Calculated properties

tetragonal SnHfO₄ (space group P-42₁m), under uniaxial strain of +3% in the [110] direction, other dimensions fixed
functional: PBEsol
electron effective mass m*: 0.37 mₑ